## monoclinic ordered Ga₀.₄Al₀.₆Sb in C2
DD-RSH-CAM results
calculated VBM–CBM gap: 1.38 eV

## TiMoAu in P4/nmm
HSE06 results
calculated VBM–CBM gap: 0.00 eV

## trigonal Ga₃PSb₂ in P3m1, fixed Ga₃PAs₂ cell
PBEsol results
calculated VBM–CBM gap: 0.00 eV

## anatase-type SnO₂
LC-ωPBE results
calculated VBM–CBM gap: 8.91 eV
expt.: SnO2 (phase not stated): band gap 3.5 eV (approximate value, undoped n-type)

## Al4S4TeSe in Imm2
AK13 results
calculated VBM–CBM gap: 3.70 eV

## monoclinic Cs₂HfCl₄Br₂ in C2/m
HSE06 results
calculated VBM–CBM gap: 4.97 eV

## monoclinic ZrTa₅ in P2/m
HSE06 results
calculated VBM–CBM gap: 0.00 eV

## In4RhCu in I422
HSEsol results
calculated VBM–CBM gap: 0.00 eV

## orthorhombic TaNi₂Si₂ in Fmmm
HSE06 results
calculated VBM–CBM gap: 0.00 eV

## monoclinic ordered RhAsTe₀.₇₅S₀.₂₅ in Cm
r2SCAN+D3(BJ)-ATM results
calculated VBM–CBM gap: 0.00 eV

## orthorhombic Cs₂PbSb₂ in Ibam
HSE06 results
calculated VBM–CBM gap: 0.91 eV

## rhombohedral ordered Mg₀.₂₅Hg₀.₂₅Zn₀.₅Te in R3m
LDA results
calculated VBM–CBM gap: 0.54 eV

## rhombohedral SrLaPSe in R3m, +1.6% biaxial strain parallel to (0001)
vdW-DF2 results
calculated VBM–CBM gap: 1.27 eV

## tetragonal ordered Ir₂PdIn₀.₅Ga₂.₅ in I4/mmm
HSE06 results
calculated VBM–CBM gap: 0.00 eV

## HgMgSe2 in Cm, at 4 GPa
PBEsol results
calculated VBM–CBM gap: 0.77 eV

## hexagonal ThTlInF₆ in P6̄, +3% biaxial strain parallel to (0001)
DD-PBE0 results
calculated VBM–CBM gap: 4.45 eV

## orthorhombic Ga₂STe₂ in Imm2, at p = 2 GPa
HSE06 results
calculated VBM–CBM gap: 2.17 eV

## monoclinic Ag₂Au₂SnPbO₄ in C2, -0.5% biaxial strain parallel to (001)
DD-r2SCANH results
calculated VBM–CBM gap: 1.69 eV

## monoclinic C₃FN in P2₁/m
r2SCAN+D3(BJ) results
calculated VBM–CBM gap: 4.77 eV

## WNb5 in C2/m
r2SCAN results
calculated VBM–CBM gap: 0.00 eV

## monoclinic Al₅NAs₂PSb in Cm
r2SCAN results
calculated VBM–CBM gap: 0.00 eV

## tetragonal Sr₂Fe₂OS₂Cl₂ in I4/mmm, under uniaxial strain of -1% in the [001] direction
PBEsol results
calculated VBM–CBM gap: 0.00 eV

## tetragonal ordered Sc₀.₅Al₀.₅N in P4̄m2, at p = 8 GPa
LDA results
calculated VBM–CBM gap: 1.91 eV

## cubic ZrCu₂Hg in Fm3̄m, fixed ZrCu₂Zn cell
HSE06 results
calculated VBM–CBM gap: 0.00 eV